BaTlO<sub>6</sub>I (P312, No. 149), Tl<sub>i</sub><sup>0</sup> center, pure-element reservoirs, 27-atom supercell
functional: SevenNet-0 (machine-learned potential)
defect formation energy: 0.87 eV

NaMoF6 (Fm-3m), (001) surface, 8.3 Å film
functional: r2SCAN
ionization potential: 6.13 eV

ordered In<sub>0.75</sub>Ga<sub>0.25</sub>N (R-3m, No. 166), Ga<sub>In</sub><sup>0</sup> center (site 2 of 2), pure-element reservoirs, 32-atom supercell
functional: optPBE-vdW
defect formation energy: -0.28 eV

Li<sub>2</sub>PdBr<sub>6</sub> (P-31m, No. 162), isolated sheet, 3-layer
functional: r2SCAN+D3(BJ)
calculated direct gap E<sub>g</sub>,dir: 1.390 eV

Ru<sub>6</sub>CoAg (P4/mmm, No. 123), Au<sub>Co</sub> center, substituted fraction x = 1/4
functional: PBEsol
electronic density of states near the Fermi level (within about 0.4 eV): 1.330 states/eV per atom

La5ScAs2S (Cm)
functional: r2SCAN+rVV10
calculated E<sub>gap</sub>: 0.00 eV

AgCu(11-20) (R-3m, No. 166), d<sub>slab</sub> = 4.1 Å
functional: PBEsol
WF: 4.41 eV

TaMo<sub>2</sub>W<sub>6</sub> (Imm2, No. 44)
functional: SevenNet-0 (machine-learned potential)
incompressibility: 268 GPa

IrSn (P-3m1, No. 164), Hf<sub>Sn</sub> center, substituted fraction x = 1/18
functional: r2SCAN
electronic density of states near the Fermi level (within about 0.4 eV): 0.399 states/eV per atom

Sc<sub>5</sub>IrPt<sub>4</sub> (P4/mmm, No. 123), V<sub>Pt</sub><sup>0</sup> center (14-fold site), 40-atom supercell
functional: r2SCAN
electronic density of states near the Fermi level (within about 0.4 eV): 0.591 states/eV per atom

NbRuRhAl, (110) film, about 8 Å thick
functional: LDA
electronic density of states near the Fermi level (within about 0.2 eV): 0.620 states/eV per atom

K<sub>2</sub>B<sub>2</sub>ZrO<sub>6</sub> (R-3m, No. 166), Sr<sub>K</sub> center, substituted fraction x = 1/8
functional: PBEsol
remark: doubtful
total spin magnetic moment of the cell: 0.109 μB
largest local spin magnetic moment μ<sub>spin</sub>: 0.025 μB

Ti2TaGe (P4/mmm), (110) surface, 11.7 Å film
functional: r2SCAN+SOC
electronic density of states near the Fermi level (within about 0.2 eV): 0.878 states/eV per atom

CaRuNiSi<sub>2</sub> (I-4m2, No. 119)
functional: MACE-MPA-0 (machine-learned potential)
single-crystal elastic constant C44: 61.00 GPa
Poisson's ratio (Hill): 0.278
v<sub>L</sub> (polycrystal): 5.930 km s⁻¹
transverse wave speed c<sub>T</sub> in a polycrystalline solid: 3.288 km s⁻¹
Debye temperature from elastic constants: 430.2 K

TiMoAl<sub>4</sub> (I-4m2, No. 119), V<sub>Al</sub><sup>0</sup> center (next to 8 Al and 4 Mo), 48-atom supercell
functional: PBEsol
remark: doubtful: it relaxed to a cell whose proportions differ from the given one's by over 8%
electronic density of states near the Fermi level (within about 0.4 eV): 0.630 states/eV per atom

CaLa2ThN4 (I4/mmm), (100) surface, 5.1 Å film
functional: HSE06
average nearest-neighbor distance: 2.289 Å
separation of the film's two opposite outermost atomic planes: 2.567 Å
shortest interatomic distance: 2.220 Å

VH4O2ICl (Cm)
functional: r2SCAN
remark: not the ground state
calculated E<sub>gap</sub>: 2.01 eV

ordered W<sub>0.8</sub>Mo<sub>0.2</sub>C (P-6m2, No. 187), Ta<sub>W</sub> center (site 1 of 2), substituted fraction x = 1/16
functional: BEEF-vdW
electronic density of states near the Fermi level (within about 0.4 eV): 0.210 states/eV per atom

Sc<sub>2</sub>S<sub>3</sub> (Fddd, No. 70), Pt<sub>Sc</sub> center (site 1 of 2), substituted fraction x = 1/16
functional: LDA
remark: doubtful: the result may owe much to the strain of another method's geometry
total spin magnetic moment of the cell: 0.929 μB
largest local spin magnetic moment μ<sub>spin</sub>: 0.315 μB

HfTi<sub>2</sub>VN<sub>4</sub> (P4mm, No. 99), Se<sub>N</sub> center (next to 1 Hf and 5 Ti), substituted fraction x = 1/16
functional: OFR2
electronic density of states near the Fermi level (within about 0.4 eV): 0.466 states/eV per atom
spin polarization P close to the Fermi level: 20.94 %
total spin magnetic moment of the cell: 6.536 μB
largest local spin magnetic moment μ<sub>spin</sub>: 1.498 μB

La<sub>6</sub>RhCo<sub>2</sub> (P-31m, No. 162)
functional: r2SCAN
electronic density of states near the Fermi level (within about 0.4 eV): 0.885 states/eV per atom

cotunnite HfO<sub>2</sub> (Pnma, No. 62), Gd<sub>Hf</sub> center, dopant: Gd, 12.5%
functional: PBEsol
calculated largest gap near E<sub>F</sub>: 3.254 eV
calculated occupied-unoccupied gap: 0.000 eV
lab value: undoped HfO2 (phase not stated): band gap = 5.5 eV

Sn<sub>5</sub>TeSe<sub>5</sub> (P-1, No. 2), V<sub>Sn</sub><sup>0</sup> center (site 1 of 3), pure-element reservoirs, 33-atom supercell
functional: PBEsol
defect formation energy: 0.71 eV

Mg<sub>6</sub>Te<sub>5</sub>Se (C2/m, No. 12)
functional: LAK
energy of mixing ΔE<sub>mix</sub> (reference states: MgSe and MgTe, both in space group Fm-3m): 16.82 meV/atom